Computed values

r2SCAN+rVV10 run on Si(110), with one H on each top Si atom, etch step (*Si)SiCl3 → *SiCl + SiCl2(g) (SiCl2 leaving; once the site has reacted with 2 HCl), 1.25 nm² cell (remark: may include the relief of strain in an etched pit) finished: zero-point correction to the reaction energy (to the separated products) = -0.04 eV